Computed values

| Crystal | Symmetry | Method | Result |
|---|---|---|---|
| RhNi4 | I4/mmm | SevenNet-l3i5 (machine-learned potential) | single-crystal elastic constant C44 109.5 GPa; Hill-averaged Poisson ratio 0.346; aggregate compressional wave velocity V_P 5.596 km s⁻¹; transverse acoustic velocity v_T in polycrystalline form 2.716 km s⁻¹; θ_D^el 400.3 K |
| IrCo2Ni8 intermetallic | No. 12 | DFT-PBEsol | magnetic moment per atom 0.79 μB/atom |